Calculated properties

Si₆CGe₅ (space group P3m1, #156), neutral native carbon interstitial (Cᵢ), simulation box of 36 atoms | GFN1-xTB (tight binding) | average DOS within approximately ±0.4 eV of the Fermi level 0.172 states/eV per atom
WMo₂S₄Te₂, 2D sheet | PBEsol | ionisation energy 5.2 eV
GaAlO3 (space group R32), neutral Al vacancy, 40-atom cell | r2SCAN | average outward displacement of the defect's nearest neighbors 0.177 Å | maximum atomic displacement in the host lattice 0.252 Å
InAs, (110) thin film, approximately 13 Å thick | PBE0@PBE | theoretical E_g^dir 1.474 eV
HfV₂C₃ (space group Immm, #71) | PBEsol | theoretical E_g 0.0 eV
Ge (space group Ia3̄, #206), neutral single vacancy (VGe), 32-atom cell, chemical potentials of the pure elements | PET-MAD-S 1.6 (machine-learned potential) | formation energy 1.5 eV; vs experimental value: Ge (Fd-3m): vacancy formation energy 192.9 kJ/mol, or 1.999 eV
MgI₂, chlorine incorporated on the iodine sublattice (ClI) in a sheet, 1-in-24 replacement | HSE06 | theoretical largest energy gap near the Fermi level 4.601 eV | theoretical occupied-unoccupied gap 4.601 eV
In2SeS (space group P-3m1), sheet, 3 layers | r2SCAN+D4 (remark: doubtful) | electron affinity (EA) 4.7 eV
NiH (space group Fm-3m), (110) surface, 10.5 Å film | PBE | E_vac − E_F 4.5 eV
Ta₃Ti₂C₅ (space group C2/m, #12), neutral carbon-site vacancy (VC) (site 3 of 3), 30-atom cell, chemical potentials of the pure elements | LAK (remark: doubtful: it includes the strain energy of another functional's geometry) | formation energy 0.8 eV
GeSe2O6 (space group P21/c), (010) surface, 7.0 Å film | r2SCAN | nearest-neighbor distance averaged over all atoms 1.735 Å | film thickness t from the outermost nuclear positions 7.011 Å | minimum distance between any two atoms 1.621 Å
Ga₅P₃As₂ (space group R3m, #160), (112̄0) face, 3.9 Å thin film | revTPSS | ionisation energy 5.4 eV
HfZrGeSiO₈ (space group I4̄, #82) | PBE | ΔH_f -2.8 eV atom⁻¹
GePb2 (space group I-4m2), neutral Ge vacancy, 30-atom cell, Pb-rich | optB88-vdW (remark: doubtful: it includes the strain energy of another functional's geometry) | formation energy 0.6 eV
SnSiO₄ (space group C222₁, #20), (110) face, 15.3 Å thin film | PW91 (remark: doubtful: it includes the strain energy of another functional's geometry) | surface energy γ 0.5 J/m2
RuNiGe₂ (space group P2₁, #4), (100) face, 14.3 Å thin film | PBE | nearest-neighbor distance averaged over all atoms 2.438 Å | film thickness t from the outermost nuclear positions 12.90 Å | minimum distance between any two atoms 2.375 Å